Computed values

Al2Pb in P-3m1 by PBEsol+D3(BJ) → V/N 21 Å³ per atom
ordered Sr0.5Ca0.5RuO3 in P4/mmm by PBEsol (remark: doubtful) → magnetization M 0.3 Bohr magnetons per atom